First-principles data

Crystal, Theory, Remark, Activation barrier relative to the adsorbed reactant [eV], ETS relative to the gas-phase reactant [eV]
the reaction Al(CH2CHCH2)Cl2* → Al(CH2CHCH2)Cl* + Cl* on Al/Co-terminated CoAl(110), optB88-vdW//rev-vdW-DF2, the same calculation in rev-vdW-DF2 missed its lab check, 0.16, -2.68